First-principles data

According to r²SCAN, the Co₃Ga₄ (201) surface (P4/mmm) has a WF of 4.75 eV.